compound  system  method  remark  isotropic ¹¹⁵In hyperfine coupling a [MHz]  axial ¹¹⁵In hyperfine coupling b (A∥ = a + 2b) [MHz]
cubic In2O3  Bi atom occupying an In lattice site, charge +1, spin 1/2, on the In site with 6 O at a mean 2.19 Å, about C2 symmetry, nucleus: In with 6 O at 2.15 to 2.20 Å, 3.89 Å from the atom with the most spin, mean of 2 alike  r²SCAN on HSE06 geometries  the isotropic part lacks core polarization  25.6  1.18
zinc-blende InP  C atom occupying a P lattice site neighboring a C atom occupying a P lattice site, charge +1, spin 1/2, about Cs symmetry, nucleus: In with 3 P at 2.56 to 2.63 Å and 1 In at 3.08 Å, 4.02 Å from the atom with the most spin  PBEsol on HSE06 geometries  this charge is never the stable one; the isotropic part lacks core polarization  384  19.8
rutile SnO2  In atom occupying a Sn lattice site neighboring an In atom occupying a Sn lattice site, charge -1, spin 1/2, about Cs symmetry, nucleus: In with 6 O at 2.09 to 2.25 Å, part of the defect, 2.25 Å from the atom with the most spin  r²SCAN on HSE06 geometries  the isotropic part lacks core polarization  -60.6  -1.84
monoclinic HfO2  La atom occupying a Hf lattice site neighboring an In atom occupying a Hf lattice site, charge -1, spin 1/2, about C1 symmetry, nucleus: In with 6 O at 2.08 to 2.26 Å, part of the defect, 2.69 Å from the atom with the most spin  HSE06  this charge is never the stable one; the isotropic part lacks core polarization  -75.8  -2.25